DFT results

the aqueous cleavage of the Si-H bond of SiH(GeH3)(OH)-H (a cluster model of SiGe) by water, 3 further explicit waters, in pure water, associative path by ωB97M-V/SMD//B3LYP-D4 (remark: this method missed its lab check) → electronic part (gas phase) of the Gibbs activation barrier at 25 °C 52.9 kJ mol⁻¹, implicit solvation contribution to the free energy barrier at 25 °C 10.9 kJ mol⁻¹, ΔZPE term of the free-energy barrier ΔG‡ at 25 °C -0.6 kJ mol⁻¹, thermal enthalpy contribution to the Gibbs free energy of activation at 25 °C -3.9 kJ mol⁻¹, -TΔS term in the Gibbs free energy barrier at 25 °C 48.8 kJ mol⁻¹
CCHCHCC on Al/Ir-terminated IrAl(110) with 15.6 preadsorbed Al atoms/nm², A = 1.02 nm² by rev-vdW-DF2 (remark: the surface itself rearranges) → minimum adsorbate–surface C–Al distance 1.86 Å, largest C-C bond length inside the adsorbate 1.48 Å, C-H bond length of the adsorbed species 1.10 Å
an O vacancy with added NH near the interface of amorphous Al2O3 on monolayer MoS2, 1.5 Å into the amorphous Al2O3 from interface 1 by HSE06+D3(BJ) (remark: one site in one model; shallow levels aren't counted) → thermodynamically stable charge state for a Fermi energy at the VBM of single-layer MoS2 1 e, thermodynamically stable charge state q at E_F = E_c of monolayer MoS2 0.00 e
adsorbate-free Cu(100), Cl atom (in ClH2Si; bonded to Si, and to Cu of the surface) of reacted SiH2Cl2 (split into ClH2Si (on Cu) and Cl (on Cu)), surface coverage 0.99 nm⁻² by r2SCAN ΔSCF on r2SCAN+rVV10 geometries (remark: its lab check passed, but had no case like this; other products may be lower) → BE(Cl 2p3/2) relative to the Fermi edge with single-line experimental calibration 199.24 eV
Pt on W's site in amorphous W64B20N16, mean over sites by DFT-r2SCAN (remark: not checked against measurements; a learned potential made the glass) → substitution energy relative to bulk Pt and bulk W 0.20 eV
amorphous InGaZnO_x (In/Ga/Zn molar ratio 1/1/2), In atom (bonded to 5 O; 3.51 Å from the defect) at interstitial H (charge +1; as a hydroxyl; nearest metals Zn at 2.3 Å, Zn at 2.4 Å, Ga at 2.8 Å, Zn at 3.1 Å and Ga at 3.2 Å) by HSE06 on r2SCAN geometries (remark: such values missed their lab check, which had only other elements; a learned potential made the glass) → ¹¹⁵In C_Q 113 MHz
the aqueous cleavage of the Si-O bond of Si(OSiH3)(OH)2-OSiH3 (a cluster model of SiO2) by OH⁻, 1 further explicit water, etchant at 1 mol/L, associative path by r2SCAN-D4/SMD//B3LYP-D4 (remark: this method missed its lab check; with so few waters the separated reactants lie too high, so the etchant seems too reactive) → ΔG of the reactant complex vs. separated reactants (25 °C) -37.6 kJ mol⁻¹, relative Gibbs energy of TS1 (Si-O bond forming and H transfer, 25 °C, separated reactants taken as zero) 15.2 kJ mol⁻¹, free energy of the adduct intermediate relative to the isolated reactants at 25 °C -29.5 kJ mol⁻¹, ΔG of TS2 vs. separated reactants (Si–O cleavage, 25 °C) -6.9 kJ mol⁻¹, ΔG of the product complex vs. separated reactants (25 °C) -42.4 kJ mol⁻¹
HCOOH* → HCO* + OH* on CH2CHCHCH2-precovered Ru(0001) (2.0 CH2CHCHCH2/nm²), A = 1.02 nm² by harmonic transition-state theory on r2SCAN+rVV10//rev-vdW-DF2 (remark: the same calculation in rev-vdW-DF2 missed its lab check on clean surfaces' barriers) → base-10 logarithm of the forward reaction rate constant in s⁻¹ at 200 °C 9.5, base-10 logarithm of the forward reaction rate constant in s⁻¹ at 300 °C 10.0, base-10 logarithm of the forward reaction rate constant in s⁻¹ at 400 °C 10.4
the aqueous cleavage of the Ge-H bond of GeH(SiH3)2-H (a cluster model of SiGe) by HF with H3O⁺, 3 further explicit waters, etchant at 1 mol/L, its parts already together, direct path with no adduct by PBE0-D3(BJ)/SMD//B3LYP-D4 (remark: this method missed its lab check) → ΔG of the reactant complex vs. separated reactants (25 °C) 33.1 kJ mol⁻¹, Gibbs energy of the activated complex minus that of the isolated reactants at 25 °C (Ge–F formation and Ge–H rupture with 3-fold hydrogen transfer) 134.9 kJ mol⁻¹, ΔG of the product complex vs. separated reactants (25 °C) 28.5 kJ mol⁻¹
monoclinic zirconium dioxide, Fe_Zr center, spin-polarized, total moment 6 μB at charge state +2 and 5 μB at charge state +1 by HISS (remark: the host itself traps this carrier about as well; this method missed its lab check) → (+2/+1) double donor level above the valence band 0.88 eV, (+2/+1) double donor level below the conduction band 5.25 eV
Be and Ti co-doped wurtzite AlN (4.17% and 4.17% of cation sites, respectively), unstressed, one Al44Be2Ti2N48 SQS, uniform polarity inversion across the flat-layer hexagonal state by HSE06 on r2SCAN+rVV10 geometries → theoretical E_gap (at the transition state) 3.09 eV
ruthenium aluminide (Pm-3m), N–N interstitial–interstitial complex, CsCl structure type, 108-site supercell model, r = 4.24 Å, 1 common host neighbor, both N atoms next to 2 Al and 4 Ru by RPBE on rescaled r2SCAN geometries (remark: not checked against measurements) → E_b (positive if bound) -0.047 eV
N vacancy close to the SiO2/GaN interface for the two polar orientations of GaN, 3.9 Å into the GaN from its (0001) gallium-face interface with SiO2 (interface 1) by TASK (remark: one site in one model; the same calculation in HSE06 missed its lab check) → ε(+3/+1) − E_VBM, GaN 0.03 eV, ε(+1/0) − E_VBM, GaN 2.42 eV, ε(0/-1) − E_VBM, GaN 2.34 eV
4H-silicon carbide, Ag_Si center, 4H phase, 1×10²⁰ defects/cm³ on Si h sites, -1 charge state, spin moment 2 μ_B each, excluding scattering by free carriers, isotropic average by PBEsol (partly with r2SCAN force constants) + T-matrix and Boltzmann transport (remark: the same calculation in r2SCAN missed its lab check on dopants that give free carriers; leaves out scattering by the defect's spin or reorientation; may not be converged in the phonon mesh; rough, as its electronic state depends on the k-points; the force constants are rough; sensitive to a small gap between the defect's levels) → lattice thermal conductivity κ_L at 300 K in the mass-only approximation for defect scattering 169 W/(m K)
the gas-phase protolysis Cu(acac)2 + (CH3)2NNH2 → Cu(CH3N(CH3)NH)(acac) + Hacac, Hacac: acetylacetone (enol), acac: acetylacetonate by PW6B95-D3(BJ)//ωB97X-D3(BJ) (remark: the same calculation in ωB97M-V missed its lab check on activation energies; the saddle lies below the separated products) → enthalpy of activation at 298 K (doublet pathway, from separated reactants) 44.4 kJ mol⁻¹
wurtzite gallium nitride (P6_3mc), As_N–Fe_Ga, charge -1, spin 2, about C1 symmetry, nucleus: Ga with 4 N at 1.94 to 1.95 Å, 4.64 Å from the atom with the most spin by DD-PBE0 on HSE06 geometries (remark: the isotropic part lacks core polarization) → ⁶⁹Ga isotropic hyperfine coupling 17.3 MHz, anisotropic part (A∥ − a_iso)/2 of the ⁶⁹Ga hyperfine interaction 1.04 MHz